DFT results

HSE06@PBE run on P2MoO8 (space group Pnnm) finished: theoretical energy gap = 2.86 eV
PET-OMat-S (machine-learned potential) run on GeO₈SiZr₂ (space group P-4m2), +3% biaxial strain parallel to (100) finished: strain-induced change in total energy = 14.78 meV atom⁻¹, average in-plane normal stress (+ tensile, − compressive) = 3.308 GPa